Simulation summary

crystal & symmetry & functional & crystallographic density D$_x$ [g/cm^3] & energy above the convex hull of competing phases [meV/atom] & atomisation energy per atom [eV/atom] & DOS at E$_F$ [per eV per atom] \\
\hline
CaPt5 & P6/mmm & DFT-r2SCAN & 15.50 & -27 & 5.67 & 0.52 \\